First-principles data

Compound  Symmetry  Case  Functional  Remark  Binding energy to the dislocation in charge state 0 (positive = attractive) [eV]  Binding energy to the dislocation in charge state +1 (positive = attractive) [eV]  Binding energy to the dislocation in charge state -1 (positive = attractive) [eV]
Si  Fd-3m  interstitial N at the 30° Shockley partial, Burgers vector 1/6⟨112⟩, line along ⟨110⟩, glide plane (111), core structure: glide set, with its core atoms paired along the line, one defect per 15.4 Å of line  HSE06 on r2SCAN geometries  the same calculation in r2SCAN missed its lab check  1.21  1.22  1.39